Relaxed structures from a DFT study of the reaction N2H4 → NH2* + NH2* (dissociative adsorption) on bare Au(111)

They can include metastable forms and reference structures, such as a clean host or a free molecule. Learned potentials proposed many of the starting structures, and made any amorphous part.

A slab (Au64H4N2), relaxed in r2SCAN+rVV10 with the first 32 atoms held:
70
Lattice="11.5975 0 0 -5.7987 10.0437 0 0 0 22.5" pbc="T T F"
Au 0 1.674 6
Au 2.899 1.674 6
Au 5.799 1.674 6
Au 8.698 1.674 6
Au -1.45 4.185 6
Au 1.45 4.185 6
Au 4.349 4.185 6
Au 7.248 4.185 6
Au -2.899 6.696 6
Au 0 6.696 6
Au 2.899 6.696 6
Au 5.799 6.696 6
Au -4.349 9.207 6
Au -1.45 9.207 6
Au 1.45 9.207 6
Au 4.349 9.207 6
Au 1.45 0.837 8.367
Au 4.349 0.837 8.367
Au 7.248 0.837 8.367
Au 10.148 0.837 8.367
Au 0 3.348 8.367
Au 2.899 3.348 8.367
Au 5.799 3.348 8.367
Au 8.698 3.348 8.367
Au -1.45 5.859 8.367
Au 1.45 5.859 8.367
Au 4.349 5.859 8.367
Au 7.248 5.859 8.367
Au -2.899 8.37 8.367
Au 0 8.37 8.367
Au 2.899 8.37 8.367
Au 5.799 8.37 8.367
Au 2.89 0.003 10.72
Au 5.791 0.003 10.719
Au -1.457 2.526 10.747
Au 1.443 2.514 10.712
Au 4.341 2.514 10.72
Au 7.239 2.514 10.711
Au -2.9 5.022 10.741
Au -0.016 5.02 10.741
Au 2.895 5.027 10.71
Au 5.788 5.028 10.71
Au -1.458 7.537 10.713
Au 1.447 7.535 10.708
Au 4.342 7.535 10.723
Au 7.235 7.537 10.709
Au 2.895 10.042 10.707
Au 5.789 10.042 10.707
Au 0.016 1.644 13.093
Au 8.662 1.646 13.089
Au 2.897 1.674 13.121
Au 5.781 1.675 13.118
Au -1.466 4.209 13.119
Au 1.474 4.18 13.098
Au 4.337 4.191 13.123
Au 7.198 4.184 13.097
Au -2.93 6.741 13.098
Au 0.005 6.738 13.093
Au 2.891 6.698 13.117
Au 5.783 6.701 13.121
Au -4.363 9.209 13.124
Au -1.462 9.221 13.118
Au 1.442 9.208 13.116
Au 4.339 9.207 13.118
N -1.459 4.183 15.419
H -0.646 2.41 15.747
H 9.347 2.401 15.747
H -2.273 4.697 15.743
H -0.648 4.704 15.739
N -1.452 2.915 16.121

A slab (Au64H4N2), relaxed in r2SCAN+rVV10 with the first 32 atoms held:
70
Lattice="11.5975 0 0 -5.7987 10.0437 0 0 0 22.5" pbc="T T F"
Au 0 1.674 6
Au 2.899 1.674 6
Au 5.799 1.674 6
Au 8.698 1.674 6
Au -1.45 4.185 6
Au 1.45 4.185 6
Au 4.349 4.185 6
Au 7.248 4.185 6
Au -2.899 6.696 6
Au 0 6.696 6
Au 2.899 6.696 6
Au 5.799 6.696 6
Au -4.349 9.207 6
Au -1.45 9.207 6
Au 1.45 9.207 6
Au 4.349 9.207 6
Au 1.45 0.837 8.367
Au 4.349 0.837 8.367
Au 7.248 0.837 8.367
Au 10.148 0.837 8.367
Au 0 3.348 8.367
Au 2.899 3.348 8.367
Au 5.799 3.348 8.367
Au 8.698 3.348 8.367
Au -1.45 5.859 8.367
Au 1.45 5.859 8.367
Au 4.349 5.859 8.367
Au 7.248 5.859 8.367
Au -2.899 8.37 8.367
Au 0 8.37 8.367
Au 2.899 8.37 8.367
Au 5.799 8.37 8.367
Au 2.892 0.003 10.72
Au 5.79 0.003 10.72
Au 11.59 0 10.71
Au -1.457 2.525 10.743
Au 1.445 2.513 10.714
Au 4.341 2.514 10.72
Au 7.238 2.514 10.713
Au -0.013 5.02 10.739
Au 2.896 5.028 10.709
Au 5.786 5.029 10.708
Au 8.695 5.021 10.742
Au -1.458 7.537 10.712
Au 1.448 7.536 10.708
Au 4.342 7.535 10.721
Au 7.235 7.537 10.708
Au 2.894 10.043 10.709
Au 0.015 1.648 13.096
Au 8.665 1.647 13.09
Au 2.898 1.672 13.122
Au 5.781 1.675 13.12
Au -1.455 4.175 13.112
Au 1.479 4.183 13.096
Au 4.336 4.191 13.124
Au 7.193 4.189 13.095
Au -2.926 6.733 13.09
Au 0.003 6.733 13.089
Au 2.891 6.7 13.117
Au 5.783 6.703 13.12
Au -4.361 9.21 13.122
Au -1.462 9.217 13.12
Au 1.439 9.209 13.116
Au 4.34 9.205 13.109
N -1.462 4.324 15.443
H 8.304 3.561 15.471
H -1.513 5.325 15.623
H -0.56 3.981 15.758
N 9.107 3.571 16.097
H 8.829 4.041 16.952

A slab (Au64H4N2), relaxed in r2SCAN+rVV10 with the first 32 atoms held:
70
Lattice="11.5975 0 0 -5.7987 10.0437 0 0 0 22.5" pbc="T T F"
Au 0 1.674 6
Au 2.899 1.674 6
Au 5.799 1.674 6
Au 8.698 1.674 6
Au -1.45 4.185 6
Au 1.45 4.185 6
Au 4.349 4.185 6
Au 7.248 4.185 6
Au -2.899 6.696 6
Au 0 6.696 6
Au 2.899 6.696 6
Au 5.799 6.696 6
Au -4.349 9.207 6
Au -1.45 9.207 6
Au 1.45 9.207 6
Au 4.349 9.207 6
Au 1.45 0.837 8.367
Au 4.349 0.837 8.367
Au 7.248 0.837 8.367
Au 10.148 0.837 8.367
Au 0 3.348 8.367
Au 2.899 3.348 8.367
Au 5.799 3.348 8.367
Au 8.698 3.348 8.367
Au -1.45 5.859 8.367
Au 1.45 5.859 8.367
Au 4.349 5.859 8.367
Au 7.248 5.859 8.367
Au -2.899 8.37 8.367
Au 0 8.37 8.367
Au 2.899 8.37 8.367
Au 5.799 8.37 8.367
Au 2.893 0.002 10.721
Au 5.791 0.001 10.717
Au 8.693 0.008 10.735
Au 1.454 2.517 10.702
Au 4.341 2.516 10.712
Au 7.247 2.512 10.729
Au -0.01 5.021 10.729
Au 2.89 5.028 10.718
Au 5.774 5.033 10.695
Au 8.694 5.024 10.724
Au -1.457 7.539 10.718
Au 1.444 7.533 10.71
Au 4.336 7.533 10.717
Au 7.238 7.534 10.716
Au 5.793 10.031 10.7
Au 10.142 2.514 10.75
Au 0.057 1.633 13.055
Au 8.686 1.6 13.094
Au 2.91 1.674 13.128
Au 5.772 1.679 13.102
Au 1.454 4.175 13.109
Au 4.328 4.19 13.127
Au 7.19 4.227 13.055
Au -1.455 4.253 13.094
Au -2.921 6.724 13.116
Au 0.002 6.718 13.115
Au 2.889 6.69 13.124
Au 5.778 6.704 13.13
Au -4.342 9.195 13.129
Au -1.458 9.213 13.122
Au 1.425 9.179 13.115
Au 4.366 9.177 13.117
N 8.83 2.416 15.426
H -0.801 2.74 15.381
H 7.985 2.981 15.406
N -1.644 3.3 15.481
H 8.791 1.774 16.215
H -1.602 3.819 16.355

A slab (Au64H4N2), relaxed in r2SCAN+rVV10 with the first 32 atoms held:
70
Lattice="11.5975 0 0 -5.7987 10.0437 0 0 0 22.5" pbc="T T F"
Au 0 1.674 6
Au 2.899 1.674 6
Au 5.799 1.674 6
Au 8.698 1.674 6
Au -1.45 4.185 6
Au 1.45 4.185 6
Au 4.349 4.185 6
Au 7.248 4.185 6
Au -2.899 6.696 6
Au 0 6.696 6
Au 2.899 6.696 6
Au 5.799 6.696 6
Au -4.349 9.207 6
Au -1.45 9.207 6
Au 1.45 9.207 6
Au 4.349 9.207 6
Au 1.45 0.837 8.367
Au 4.349 0.837 8.367
Au 7.248 0.837 8.367
Au 10.148 0.837 8.367
Au 0 3.348 8.367
Au 2.899 3.348 8.367
Au 5.799 3.348 8.367
Au 8.698 3.348 8.367
Au -1.45 5.859 8.367
Au 1.45 5.859 8.367
Au 4.349 5.859 8.367
Au 7.248 5.859 8.367
Au -2.899 8.37 8.367
Au 0 8.37 8.367
Au 2.899 8.37 8.367
Au 5.799 8.37 8.367
Au -0.008 0.013 10.737
Au 2.892 0.006 10.713
Au 5.789 0.007 10.719
Au 8.686 0.005 10.71
Au 1.433 2.511 10.74
Au 4.344 2.52 10.708
Au 7.235 2.521 10.707
Au 10.145 2.512 10.743
Au -0.009 5.029 10.712
Au 2.896 5.028 10.708
Au 5.791 5.027 10.723
Au 8.683 5.029 10.709
Au -1.46 7.539 10.718
Au 1.441 7.539 10.717
Au 4.344 7.534 10.706
Au 7.239 7.533 10.707
Au -0.011 1.701 13.109
Au 2.926 1.676 13.095
Au 5.784 1.685 13.124
Au 8.643 1.678 13.095
Au -1.48 4.232 13.093
Au 1.453 4.228 13.089
Au 4.341 4.194 13.115
Au 7.231 4.195 13.122
Au -2.915 6.703 13.121
Au -0.014 6.714 13.112
Au 2.89 6.704 13.113
Au 5.788 6.703 13.116
Au -4.338 9.187 13.092
Au -1.456 9.211 13.121
Au 1.428 9.212 13.116
Au 4.313 9.189 13.084
N -0.008 1.548 15.437
H 9.792 2.392 15.473
H -0.093 0.549 15.613
H 0.907 1.858 15.745
N -1.006 2.333 16.101
H 10.287 1.857 16.945

A slab (Au64H4N2), relaxed in r2SCAN+rVV10 with the first 32 atoms held:
70
Lattice="11.5975 0 0 -5.7987 10.0437 0 0 0 22.5" pbc="T T F"
Au 0 1.674 6
Au 2.899 1.674 6
Au 5.799 1.674 6
Au 8.698 1.674 6
Au -1.45 4.185 6
Au 1.45 4.185 6
Au 4.349 4.185 6
Au 7.248 4.185 6
Au -2.899 6.696 6
Au 0 6.696 6
Au 2.899 6.696 6
Au 5.799 6.696 6
Au -4.349 9.207 6
Au -1.45 9.207 6
Au 1.45 9.207 6
Au 4.349 9.207 6
Au 1.45 0.837 8.367
Au 4.349 0.837 8.367
Au 7.248 0.837 8.367
Au 10.148 0.837 8.367
Au 0 3.348 8.367
Au 2.899 3.348 8.367
Au 5.799 3.348 8.367
Au 8.698 3.348 8.367
Au -1.45 5.859 8.367
Au 1.45 5.859 8.367
Au 4.349 5.859 8.367
Au 7.248 5.859 8.367
Au -2.899 8.37 8.367
Au 0 8.37 8.367
Au 2.899 8.37 8.367
Au 5.799 8.37 8.367
Au 0 0.033 10.701
Au 2.877 0.049 10.72
Au 5.796 0.029 10.711
Au 8.697 0.026 10.705
Au 7.251 2.534 10.692
Au 5.792 5.024 10.694
Au 4.366 7.539 10.702
Au 7.242 7.5 10.666
Au -1.48 7.56 10.677
Au 1.475 7.567 10.687
Au -1.407 2.522 10.793
Au 4.323 2.52 10.762
Au 1.437 2.556 10.801
Au -2.865 4.997 10.763
Au -0.005 5.048 10.754
Au 2.871 5.028 10.769
Au -0.011 6.951 12.994
Au -4.371 9.109 12.978
Au 5.858 1.748 13.117
Au 8.673 1.725 13.098
Au 7.214 4.246 13.118
Au 4.409 4.317 13.131
Au 5.796 6.727 13.148
Au -2.901 6.784 13.116
Au 2.935 6.87 13.122
Au 4.33 9.236 13.092
Au -1.476 9.319 13.089
Au 1.456 9.326 13.139
Au -0.089 1.63 13.15
Au 3.06 1.828 13.166
Au -1.587 4.327 13.196
Au 1.563 4.465 13.167
N 1.505 1.622 14.662
N -0.012 4.348 14.688
H 1.57 0.762 15.198
H 1.552 2.402 15.309
H -0.072 3.519 15.27
H -0.065 5.164 15.288

A slab (Au64H4N2), relaxed in r2SCAN+rVV10 with the first 32 atoms held:
70
Lattice="11.5975 0 0 -5.7987 10.0437 0 0 0 22.5" pbc="T T F"
Au 0 1.674 6
Au 2.899 1.674 6
Au 5.799 1.674 6
Au 8.698 1.674 6
Au -1.45 4.185 6
Au 1.45 4.185 6
Au 4.349 4.185 6
Au 7.248 4.185 6
Au -2.899 6.696 6
Au 0 6.696 6
Au 2.899 6.696 6
Au 5.799 6.696 6
Au -4.349 9.207 6
Au -1.45 9.207 6
Au 1.45 9.207 6
Au 4.349 9.207 6
Au 1.45 0.837 8.367
Au 4.349 0.837 8.367
Au 7.248 0.837 8.367
Au 10.148 0.837 8.367
Au 0 3.348 8.367
Au 2.899 3.348 8.367
Au 5.799 3.348 8.367
Au 8.698 3.348 8.367
Au -1.45 5.859 8.367
Au 1.45 5.859 8.367
Au 4.349 5.859 8.367
Au 7.248 5.859 8.367
Au -2.899 8.37 8.367
Au 0 8.37 8.367
Au 2.899 8.37 8.367
Au 5.799 8.37 8.367
Au 4.351 2.512 10.693
Au 7.247 2.482 10.689
Au 5.763 5.034 10.689
Au 8.668 5.027 10.715
Au -1.463 7.499 10.731
Au 1.482 7.542 10.664
Au 4.373 7.538 10.694
Au -2.909 10.015 10.685
Au 0.002 10.024 10.712
Au 2.914 10.034 10.707
Au -0.005 0.047 10.767
Au -1.441 2.531 10.773
Au 1.443 2.509 10.771
Au -0.018 4.998 10.761
Au 2.849 5.001 10.773
Au -4.327 7.505 10.774
Au 3.011 1.57 13.016
Au -1.605 4.065 13.042
Au 7.108 4.096 13.015
Au 0.129 6.769 12.988
Au 5.808 1.599 13.13
Au 8.644 1.584 13.1
Au 4.356 4.127 13.125
Au 2.954 6.72 13.116
Au 5.748 6.653 13.132
Au -4.325 9.173 13.105
Au -1.407 9.15 13.105
Au 1.48 9.201 13.146
Au 4.35 9.154 13.119
Au 0 1.509 13.234
Au 1.554 4.27 13.2
Au -3.02 6.752 13.252
N 0.714 2.953 14.71
N -2.087 5.387 14.692
H -1.313 5.804 15.2
H 1.409 2.569 15.342
H -0.028 3.368 15.263
H -2.749 5.008 15.36

A slab (Au64H4N2), relaxed in r2SCAN+rVV10 with the first 32 atoms held:
70
Lattice="11.5975 0 0 -5.7987 10.0437 0 0 0 22.5" pbc="T T F"
Au 0 1.674 6
Au 2.899 1.674 6
Au 5.799 1.674 6
Au 8.698 1.674 6
Au -1.45 4.185 6
Au 1.45 4.185 6
Au 4.349 4.185 6
Au 7.248 4.185 6
Au -2.899 6.696 6
Au 0 6.696 6
Au 2.899 6.696 6
Au 5.799 6.696 6
Au -4.349 9.207 6
Au -1.45 9.207 6
Au 1.45 9.207 6
Au 4.349 9.207 6
Au 1.45 0.837 8.367
Au 4.349 0.837 8.367
Au 7.248 0.837 8.367
Au 10.148 0.837 8.367
Au 0 3.348 8.367
Au 2.899 3.348 8.367
Au 5.799 3.348 8.367
Au 8.698 3.348 8.367
Au -1.45 5.859 8.367
Au 1.45 5.859 8.367
Au 4.349 5.859 8.367
Au 7.248 5.859 8.367
Au -2.899 8.37 8.367
Au 0 8.37 8.367
Au 2.899 8.37 8.367
Au 5.799 8.37 8.367
Au 8.705 -0.001 10.7
Au 4.363 2.523 10.688
Au 7.258 2.513 10.707
Au -2.895 5.018 10.707
Au 5.795 5.035 10.701
Au -1.448 7.522 10.707
Au 1.453 7.526 10.7
Au 4.353 7.53 10.693
Au 7.235 7.528 10.701
Au -2.904 10.024 10.688
Au 0.006 10.039 10.716
Au -0.008 0.047 10.769
Au -1.429 2.542 10.79
Au 1.45 2.51 10.765
Au -0.017 4.987 10.79
Au 2.855 5.004 10.769
Au 3.056 1.582 13.01
Au 5.856 1.636 13.133
Au 8.683 1.625 13.071
Au 4.419 4.162 13.111
Au 7.169 4.17 13.102
Au -1.637 4.292 13.124
Au 0.034 6.731 13.07
Au 2.941 6.722 13.098
Au 5.803 6.692 13.127
Au -2.927 6.77 13.102
Au -4.294 9.155 13.111
Au -1.389 9.174 13.133
Au 1.477 9.189 13.127
Au 4.346 9.156 13.098
Au 0.033 1.492 13.206
Au 1.622 4.245 13.207
N 0.739 2.919 14.639
H -0.052 3.375 15.13
N -1.64 4.298 15.215
H 1.411 2.532 15.293
H 9.098 3.861 15.541
H -1.684 5.262 15.539

A slab (Au64H4N2), relaxed in r2SCAN+rVV10 with the first 32 atoms held:
70
Lattice="11.5975 0 0 -5.7987 10.0437 0 0 0 22.5" pbc="T T F"
Au 0 1.674 6
Au 2.899 1.674 6
Au 5.799 1.674 6
Au 8.698 1.674 6
Au -1.45 4.185 6
Au 1.45 4.185 6
Au 4.349 4.185 6
Au 7.248 4.185 6
Au -2.899 6.696 6
Au 0 6.696 6
Au 2.899 6.696 6
Au 5.799 6.696 6
Au -4.349 9.207 6
Au -1.45 9.207 6
Au 1.45 9.207 6
Au 4.349 9.207 6
Au 1.45 0.837 8.367
Au 4.349 0.837 8.367
Au 7.248 0.837 8.367
Au 10.148 0.837 8.367
Au 0 3.348 8.367
Au 2.899 3.348 8.367
Au 5.799 3.348 8.367
Au 8.698 3.348 8.367
Au -1.45 5.859 8.367
Au 1.45 5.859 8.367
Au 4.349 5.859 8.367
Au 7.248 5.859 8.367
Au -2.899 8.37 8.367
Au 0 8.37 8.367
Au 2.899 8.37 8.367
Au 5.799 8.37 8.367
Au 2.896 0.03 10.71
Au 5.797 0.026 10.704
Au 8.697 0.032 10.699
Au -0.024 0.051 10.72
Au 4.354 2.534 10.69
Au 2.894 5.025 10.692
Au 1.465 7.539 10.701
Au 4.342 7.503 10.665
Au -1.425 7.568 10.687
Au 7.217 7.562 10.675
Au 1.425 2.522 10.76
Au 7.294 2.523 10.792
Au -1.463 2.558 10.801
Au -0.027 5.03 10.767
Au 5.833 4.998 10.762
Au -2.905 5.05 10.753
Au -2.912 6.952 12.992
Au 4.327 9.109 12.979
Au 2.962 1.749 13.114
Au 5.778 1.725 13.096
Au 4.314 4.247 13.115
Au 1.51 4.319 13.13
Au 2.895 6.728 13.147
Au 5.798 6.785 13.114
Au 0.033 6.87 13.121
Au 1.429 9.234 13.091
Au -4.376 9.322 13.087
Au -1.444 9.327 13.137
Au 8.616 1.619 13.15
Au 0.165 1.831 13.164
Au 7.11 4.327 13.193
Au -1.338 4.464 13.163
N 10.21 1.624 14.663
N 8.685 4.344 14.684
H 10.279 0.768 15.203
H -1.346 2.409 15.305
H 8.625 3.513 15.261
H -2.966 5.158 15.287
